First-principles data

| Compound | Symmetry | Functional | Calculated electronic band gap [eV] | lab value |
|---|---|---|---|---|
| SrSnO3 | R-3 | HSE06 | 4.5 | SrSnO3 (perovskite, Pnma): optical gap 4.06 eV |
| Mn2FeWO6 | P1 | r2SCAN+U | 1.8 | - |
| CdIn3AsTe4 | No. 1 | HSEsol | 1.3 | - |
| PbMg2O4 | No. 74 | HSE06 | 2.5 | - |
| sodium perchlorate | No. 62 | HSE06 | 7.7 | - |
| Bi2SeS2 | R-3m | HSE06 | 1.2 | - |
| Li4VO4F | No. 4 | HSE06 | 5.9 | - |
| Ag2FeSiSe4 | No. 31 | HSE06 | 2.0 | - |
| Co2ZnGa | No. 139 | r2SCAN | 0.0 | - |
| Li2SnSiS4 | No. 121 | DD-r2SCANH with spin-orbit coupling | 2.6 | - |
| Mg3MnRh4 | No. 47 | r2SCAN | 0.0 | - |
| spinel zinc gallate | - | DD-r2SCANH with spin-orbit coupling | 5.6 | - |
| Sc3BO6 | Pnma | DD-RSH-CAM | 7.7 | - |
| Ag2ZnSnTeS3 | Cm | HSE06 | 0.9 | - |
| Mg2TeSe | R3m | DD-RSH-CAM with spin-orbit coupling | 3.1 | - |
| ZrCuGe | No. 62 | r2SCAN | 0.0 | - |